[HSE06] RuAsO4 in I41md: theoretical least direct gap = 1.41 eV
[HSE06] potassium hexafluoroyttrate (K3YF6) in P21/c: theoretical least direct gap = 8.84 eV, theoretical band gap with spin-orbit coupling = 8.74 eV
[HSE06] Zn(H2PO2)2·H2O in P21/c: theoretical least direct gap = 6.81 eV, theoretical band gap with spin-orbit coupling = 6.75 eV
[HSE06] C8H9IO2 in Cmc21: theoretical least direct gap = 4.70 eV, theoretical band gap with spin-orbit coupling = 4.46 eV, theoretical least direct gap with spin-orbit coupling = 4.65 eV
[HSE06] CsBiP2S6 in P21: theoretical least direct gap = 3.27 eV, theoretical band gap with spin-orbit coupling = 2.45 eV, theoretical least direct gap with spin-orbit coupling = 2.51 eV
[HSE06] Ra3Mn2O8 in R-3m: theoretical least direct gap = 3.54 eV, theoretical band gap with spin-orbit coupling = 3.49 eV
[HSE06] Tl3DyBi2Se6 in C2/m (remark: 4f levels left out): theoretical least direct gap = 1.62 eV
[HSE06] alpha-FeSO4 in Cmcm: theoretical least direct gap = 3.94 eV